Calculated properties

formula, symmetry, system, theory, volume [Å³/atom]
orthorhombic W12MoNb2Ta, Fmmm, P = 12 GPa, HSE06 hybrid DFT, 16
LaAg4Al2, I4/mmm, -, BEEF-vdW, 20